Formula, Symmetry, System, Theory, Remark, Result, measured
Cd4ZnO5 (cadmium zinc oxide), No. 160, -, HSE06, -, volume per atom 15.4 Å³/atom, -
TaNiAl intermetallic, No. 38, -, r2SCAN, -, D_calc 10.61 g cm⁻³; energy relative to the most stable decomposition products 34 meV atom⁻¹; cohesion energy 5.86 eV atom⁻¹; N(E_F) 0.77 per eV per atom, -
MgZr4N5 (magnesium zirconium nitride), No. 87, -, r2SCAN, -, "300 K resistivity of 8-nm-wide square nanowires from r2SCAN, corrected for spin-orbit interaction where applicable 18.4 μΩ cm; electron transport relaxation time τ_tr at 300 K (Drude model, r2SCAN, incl. any SOC correction) 7.6 fs; Ziman resistivity ρ_e-ph at T = 77 K 1.46 μΩ cm; ω_p (r2SCAN + SOC correction, if any) 5.86 eV; relative increase in electron-phonon resistivity with temperature at 300 K in r²SCAN (spin-orbit correction included, if any) 0.446 % per K; ρ_max/ρ_min over directions (r2SCAN, SOC-corrected where applicable) 1.97", -
two-layer pseudowollastonite (CaSiO3), -, -, "r2SCAN, quasi-harmonic to first order", -, "r²SCAN orientation-averaged coefficient of linear thermal expansion at 300 K 12.9 10⁻⁶/K; mean linear CTE (300–1000 K, r2SCAN) 14.2 10⁻⁶/K; r2SCAN Grüneisen parameter γ at 300 K 1.51; (∂P/∂T)_V at 300 K (r2SCAN) 3.26 MPa/K", "linear thermal expansion coefficient = 11.2 10⁻⁶/K (α, 298 to 973 K, mean)"
MgCa2Na4Si2N6, No. 12, -, r2SCAN, -, bulk modulus B 93 GPa, -
Y2CoSi2 (yttrium cobalt silicide), No. 12, -, "r2SCAN, from the optical spectrum", -, conduction-electron plasma energy 2.31 eV, -
KLaTa2O7 (potassium lanthanum tantalum oxide), No. 38, (001) face, r2SCAN, may be polar, surface energy γ 1.12 J m-2, -
Sb2Se3, No. 62, -, r2SCAN with independent particles and HSE06's gap, -, difference in optical absorption threshold between polarizations 0.18 eV; high-frequency dielectric constant ε_∞ in the independent-particle approximation 17.45; theoretical maximum solar cell efficiency for a film 500 nm thick 31.7 %; α at λ = 589 nm 33.26 per μm, "electronic permittivity = 13.7 (along a, 300 K, infrared reflectance)"
alpha-Cu3As2O8, No. 14, -, r2SCAN+U, -, D_calc 5.24 g cm⁻³; energy relative to the most stable decomposition products -20 meV atom⁻¹, density = 5.16 g/cm³ (monoclinic)
Mn2As (manganese arsenide), No. 129, -, r2SCAN, the magnetic order is undecided, magnetic moment per atom 0.00 μ_B/atom, -
LiIn4AlSe8 (lithium indium aluminum selenide), No. 111, -, HSE06, -, calculated minimum direct energy gap 1.93 eV, -
Y2Pt8B, Amm2, -, r2SCAN, -, bulk modulus B 184 GPa, -